Simulation summary

At the harmonic transition-state theory on RPBE//rev-vdW-DF2 level, the reaction MoH2Cp2* → MoHCp2* + H* on Mo(110) precovered with 11.4 H per nm² (1.75 nm² cell) (remark: may be too fast, as any rise to the separated fragments isn't counted) shows a log10(reaction probability per collision from the gas) at 300 °C, site blocking by the layer ignored of 0.0.
At the harmonic transition-state theory on RPBE//rev-vdW-DF2 level, the reaction Ru(C6H6)(chd)* → Ru(cyclo[CH2CHCHCHCHCH])(C6H6)* + H* on Ru(0001) precovered with 7.5 O per nm² (1.59 nm² cell, chd: 1,3-cyclohexadiene) (remark: any barrier to entering the layer is left out; may be too fast, as any rise to the separated fragments isn't counted) shows a log10(reaction probability per collision from the gas) at 300 °C, site blocking by the layer ignored of -18.3.
According to harmonic transition-state theory on optB88-vdW//rev-vdW-DF2, the decomposition of surface-bound RhCl(CO)2 to surface-bound Rh(CO)2 and Cl on Rh(111) with 6.0 coadsorbed NH per nm² (1.01 nm² cell) (remark: the same calculation in rev-vdW-DF2 missed its lab check on clean surfaces' barriers; the barrier may be too high, as the path starts above the reactants' lowest state; the saddle has no imaginary mode on a rigid slab; may be too fast, as any rise to the separated fragments isn't counted) has a log10(reaction probability per collision from the gas) at 300 °C, site blocking by the layer ignored of 0.0.
At the harmonic transition-state theory on optB88-vdW//rev-vdW-DF2 level, SiH2I2* → SiHI2* + H* on O-precovered, Si-terminated tetragonal MoSi2(112) (12.1 O/nm²) (1.24 nm² cell) (remark: the same calculation in rev-vdW-DF2 missed its lab check on clean surfaces' barriers; the layer has a lower arrangement that the search missed; the surface itself rearranges; may include a further rebuilding of the surface) shows a log10(reaction probability per collision from the gas) at 300 °C, site blocking by the layer ignored of -6.0.